compound & space group & case & method & result \\
\hline
PdPtFe6 & No. 187 & - & PBEsol+SOC & density of states within about 0.2 eV of the Fermi level 1.313 states/eV per atom; largest spin moment on one atom 2.743 μB; largest orbital moment on one atom, in size 0.079 μB \\
VRu4Ge3 & No. 139 & - & r2SCAN & density of states within about 0.2 eV of the Fermi level 0.309 states/eV per atom; largest spin moment on one atom 0.986 μB \\
Cr2PdTe6 & No. 162 & at 2 GPa & r2SCAN & density of states within about 0.2 eV of the Fermi level 0.356 states/eV per atom; spin polarisation near the Fermi level 27.36 %; largest spin moment on one atom 2.715 μB \\
ordered PbZn0.5Hg0.5Te2 & No. 10 & at 1.5 GPa & GAM & density of states within about 0.2 eV of the Fermi level 0.252 states/eV per atom \\